Computed values

Calculations on trigonal Ga6AsSb5 (P3m1, No. 156) with PET-OMAD-S (machine-learned potential) yield an elastic constant C44 of 24.03 GPa, a Voigt-Reuss-Hill Poisson ratio ν_VRH of 0.271, a HV (empirical estimate) of 4.126 GPa, a polycrystalline P-wave velocity of 3.960 km/s, a shear sound speed (polycrystalline) of 2.221 km/s and a Debye temperature from elastic constants of 243.7 K.
Calculations on tetragonal CdCuOS (P4/nmm, No. 129) (+1.5% biaxial strain in the (100) plane, other dimensions held) with TM yield an electronic DOS in a window of about ±0.2 eV centered on the Fermi energy of 0.244 states/eV per atom.
With HSE06+BSE, we obtain for Lu2Si2O7 (P21/c) an index of refraction n at a wavelength of 589 nm accounting for electron-hole attraction of 1.835. Experimentally, Lu2Si2O7 (C2/m) has a refractive index of 1.74 (Ce-doped).
With PET-OMat-S (machine-learned potential), we obtain for rhombohedral ZnIn4Sb4S (R3m, No. 160) an E_f of -0.15 eV atom⁻¹.
With PET-OMat-S (machine-learned potential), we obtain for orthorhombic ZnGaSn (Fmmm, No. 69) (remark: doubtful: it relaxed to a cell whose proportions differ from the given one's by over 8%; without LO-TO splitting) a top zone-centre optical mode of 171 cm^-1.
Calculations on monoclinic NaAgO2 (C2/m, No. 12) with HSE06 yield an E_f of -0.59 eV atom⁻¹.
With HSE06, we obtain for Ti3Mn (Immm) an electronic DOS in a window of about ±0.2 eV centered on the Fermi energy of 0.445 states/eV per atom and a mean Fermi velocity ⟨vF⟩ of 4.221 10⁵ m/s.
Calculations on orthorhombic Sc2ZrAuCu2Al3 (Amm2, No. 38) with r2SCAN yield a cell volume per atom of 17.3 Å³/atom.
Calculations on rhombohedral Ti2PdN (R-3m, No. 166) with r2SCAN yield an electronic DOS in a window of about ±0.2 eV centered on the Fermi energy of 0.552 states/eV per atom, a mean Fermi velocity ⟨vF⟩ of 3.397 10⁵ m/s, an orientationally averaged unscreened plasma frequency of 3.955 eV, an ab-plane unscreened plasma frequency of 4.494 eV, a direction-averaged ρλ of 12.93 10⁻¹⁶ Ω m² and an in-plane ρ0 × λ (⊥ c) of 10.15 10⁻¹⁶ Ω m².
With r2SCAN+rVV10, we obtain for h-BN (P63/mmc) (+0.75% uniaxial strain along [1-100]) (remark: doubtful) a c of 6.525 Å. Measurements on unstrained BN (hexagonal (layered), P63/mmc) find a = 2.504, c = 6.661 Å.
With SG4, we obtain for tetragonal BaRhIrSn2 (I-4m2, No. 119) an elastic constant C33 of 100.4 GPa, an elastic constant C44 of 46.90 GPa, a Voigt-Reuss-Hill Poisson ratio ν_VRH of 0.278, a polycrystalline P-wave velocity of 3.772 km/s, a shear sound speed (polycrystalline) of 2.091 km/s and a Debye temperature from elastic constants of 243.0 K.
With r2SCAN, we obtain for orthorhombic Y2NiGe (Amm2, No. 38) (remark: without LO-TO splitting) a top zone-centre optical mode of 205 cm^-1.
With PBEsol, we obtain for Co4N (Pm-3m) (+0.8% biaxial strain in the (001) plane) (remark: without LO-TO splitting) a top zone-centre optical mode of 680 cm^-1.
Calculations on tetragonal HfCoNiIn (I-4m2, No. 119) with PBEsol yield a net magnetic moment μ of 0.00 μB per atom.
With PBEsol, we obtain for tetragonal Ga4NAs2Sb (I-42m, No. 121) an E_f of -0.21 eV atom⁻¹.
Calculations on trigonal ScGaAl2N4 (P3m1, No. 156) (-1% uniaxial strain along [0001]) with MACE-MPA-0 (machine-learned potential) yield an E_strain of 0.797 meV atom⁻¹ and a longitudinal stress in uniaxial tension (+) or compression (−) of -2.137 GPa.
With HSE06, we obtain for tetragonal Y2ScRh3 (P4/mmm, No. 123) an E_f of -1.09 eV atom⁻¹.
Calculations on trigonal BaVBiO6 (P312, No. 149) with r2SCAN+D3(BJ)-ATM yield an E_f of -2.09 eV atom⁻¹.
Calculations on cubic CaSiO3 perovskite (Pm-3m, No. 221) (+4.5% biaxial strain in the (110) plane, other dimensions held) with PBEsol yield a calculated energy gap of 2.51 eV.
Calculations on rhombohedral ordered CdSe0.2Te0.8 (R3m, No. 160) with HISS yield a cell volume per atom of 33.5 Å³/atom.
With PET-OMat-S+D3(BJ) (machine-learned potential), we obtain for orthorhombic Al2B3N5 (Imm2, No. 44) (at 9 GPa) a Tr(κL)/3 at 300 K of 118.6 W m⁻¹ K⁻¹ and an isotropic average of the lattice thermal conductivity tensor at 300 K in the absence of isotopic disorder of 123.0 W m⁻¹ K⁻¹.
With r2SCAN, we obtain for 3R-AgGaO2 (-1.5% uniaxial strain along [1-100]) a calculated minimum vertical band gap of 2.257 eV. As measured, unstrained AgGaO2 (β, Pna21) has a band gap of 2.1 eV.
With MS-B86bl, we obtain for rhombohedral K2BeGeCl6 (R3, No. 146) an E_f of -1.46 eV atom⁻¹.
With r2SCAN, we obtain for cubic CuNiP (F-43m, No. 216) an a of 5.317 Å, a ρ of 6.772 g/cm^3 and a mean distance to the closest neighbouring atom of 2.302 Å.
With r2SCAN, we obtain for ZrTi2Pd3Zn6 (Imm2) an E_f of -0.44 eV atom⁻¹.
Calculations on rhombohedral Ti2CSn (R-3m, No. 166) with PBEsol yield an in-plane ρ0 × λ (⊥ c) of 10.10 10⁻¹⁶ Ω m² and a ρλ figure of merit for c-axis transport of 19.08 10⁻¹⁶ Ω m².
Calculations on orthorhombic LuScInF7 (Amm2, No. 38) with r2SCAN+SOC yield a calculated energy gap of 4.26 eV.
With PBEsol, we obtain for η-Mn3N2 (-1.5% biaxial strain in the (001) plane) (remark: doubtful: two programs disagree under PBEsol) a mean in-plane normal stress in the tension-positive convention of -5.689 GPa.
Calculations on hexagonal LiMgSb (P63mc, No. 186) with HSE06 yield a calculated minimum vertical band gap of 2.008 eV.
Calculations on WC-type RuB (+2% biaxial strain in the (10-10) plane) with SCAN yield a cell volume per atom of 10.2 Å³/atom.
Calculations on tetragonal Hf4PtAg (P4/mmm, No. 123) with HSE06 yield an elastic constant C33 of 161.6 GPa, an elastic constant C44 of 72.66 GPa, a Voigt-Reuss-Hill Poisson ratio ν_VRH of 0.301, a polycrystalline P-wave velocity of 3.918 km/s, a shear sound speed (polycrystalline) of 2.092 km/s and a Debye temperature from elastic constants of 255.7 K.
With HISS, we obtain for BaMgIn3 (I-4m2) a calculated energy gap of 0.00 eV.